In the lab, BP (F-43m) shows a thermal conductivity of 500 W/(m K) (cubic, 298 K). We ran HSE on zinc-blende BP (space group F-43m) (temperature: 300) and found that its c-axis κl at T = 300 K obtained by solving the BTE at the HSE06 level is 555.09 W/m·K.